DFT results

r2SCAN meta-GGA run on Na₂ScTiS₄ (space group P2/m, no. 10) finished: effective hole mass parallel to b = 1.1 m_0, effective mass of holes in the c direction = 5.0 m_0, hole effective mass perpendicular to the bc plane = 40 m_0
r2SCAN+U run on SmMoO₄ (space group C2/c, no. 15) finished: shortest Mo–O distance = 1.85 angstrom, shortest Sm–O distance = 2.35 angstrom
r2SCAN meta-GGA run on Li₃Tb₂YSe₆ (space group C2/m, no. 12) finished: energy separation between the two highest valence bands = 0.05 eV
r2SCAN+U run on SrLaTi₂O₆ (space group I-42m, no. 121) finished: theoretical E_gap = 0.0 eV
r2SCAN meta-GGA run on SrNi9P5 (space group P63/mmc) finished: bulk elastic modulus = 172 GPa
r2SCAN meta-GGA run on RhPt₂Cu₈ (space group C2/m, no. 12) finished: L* = 83, colour parameter a* = 1, CIELAB b* = 5, chroma C* = 5
r2SCAN+rVV10 run on C14H13BrN2PdS (space group P-1) finished: shortest H–C distance = 1.08 angstrom, shortest N–N distance = 1.28 angstrom, shortest N–C distance = 1.37 angstrom, shortest C–C distance = 1.38 angstrom, shortest C–S distance = 1.78 angstrom, shortest N–Pd distance = 1.98 angstrom
r2SCAN meta-GGA run on Ca₂Pt₃AgGe₄ (space group P-4m2, no. 115) finished: g(EF) = 0.39 per eV per atom
r2SCAN+rVV10 run on Cs₂CdTiS₄ (space group Fddd, no. 70) finished: effective mass of electrons along the crystallographic a axis = 2.2 m_0, electron mass parallel to the b-axis = 5.7 m_0, electron effective mass along c = 12 m_0
r2SCAN meta-GGA run on Ti₂MoRu (space group P4/mmm, no. 123) finished: R(450 nm) = 54 %, R(550 nm) = 57 %, R(633 nm) = 57 %, R(650 nm) = 57 %
r2SCAN+U+rVV10 run on saltonseaite (K₃NaMnCl₆) finished: EFG Vzz (Cl) = 4.28 ×10²¹ V/m², (Vxx − Vyy)/Vzz at the Cl site = 0.25, absolute value of the nuclear quadrupole coupling constant of chlorine = 8.45 MHz, max. NQR freq. (Cl) = 4.27 MHz
r2SCAN meta-GGA run on IrTeCl₂ (space group C2/m, no. 12) finished: cell volume per atom = 24 Å³ per atom
r2SCAN meta-GGA run on Ti₈FeCu₃ (space group P4/mmm, no. 123) finished: net magnetization = 0.0 Bohr magnetons per atom
r2SCAN+rVV10 run on C₈H₃B₂Br₄MnO₃ (space group P-1, no. 2) finished: E_hull = 456 meV per atom, cohesive energy per atom = 5.12 eV atom⁻¹, density ρ = 2.60 g/cm³
r2SCAN+rVV10 run on LiGaPaCl6 (space group P-31c) finished: energy separation to the next valence band of the same spin = 0.00 eV, absolute VBM↑–VBM↓ separation = 1.52 eV
r2SCAN meta-GGA run on HfTi2N3 (space group Immm) finished: L* = 89, colour parameter a* = -6, CIELAB b* = 47, chroma C* = 48